[r2SCAN+rVV10] I-42d MgGeP2(001) on I-42d ZnSnP2(100) (remark: not checked against measurements): valence-band offset (film minus the substrate) = -0.29 eV, conduction-band offset (film minus the substrate) = 0.10 eV